## spinel Cu2GeO4 [I41/amd, No. 141]
r2SCAN results
bulk modulus: 108 GPa

## orthorhombic MnZnCdTe3 [Imm2, No. 44]
HSE06 results
computed least direct gap: 2.23 eV

## cubic HgMg3S4 [P-43m, No. 215]
HSE06 results
computed band gap: 3.0 eV

## monoclinic Au2CuLa2 [C2/m, No. 12], (3 1 -3) surface plane
r2SCAN results
surface energy: 0.9 J/m2

## monoclinic As2TeSe2 [P21/c, No. 14]
r²SCAN+rVV10, harmonic results
lowest optical phonon at Γ (negative if imaginary) by r2SCAN: 21 cm⁻¹
highest phonon at Γ without the LO shift by r2SCAN: 270 cm⁻¹
lowest phonon among the waves that double the cell (negative if imaginary) by r2SCAN: 15 cm⁻¹
most imaginary phonon (negative, or 0 if there is none) by r2SCAN: 0 cm⁻¹
top of the phonon spectrum by r2SCAN: 270 cm⁻¹
mean phonon frequency by r2SCAN: 137 cm⁻¹

## Ruddlesden-Popper Ti3Ca4O10
r²SCAN+U results
computed least direct gap: 3.06 eV

## orthorhombic Ni5GeO10B2 [Pnma, No. 62]
r²SCAN+U results
formation energy: -1.8 eV/atom

## orthorhombic NiMg2La [Cmcm, No. 63]
r²SCAN+rVV10 results
bulk modulus: 55 GPa